First-principles data

1. reaction Ru(dmpd)2* → Ru(CH3C(CH2)CHC(CH2)CH2)(dmpd)* + H* on Ru(10-15) precovered with 1.2 dmpd per nm², 1.69 nm² cell, dmpd: 2,4-dimethylpentadienyl: rev-vdW-DF2 (remark: this method missed its lab check on clean surfaces' barriers) E_TS relative to the gas-phase reactant -2.92 eV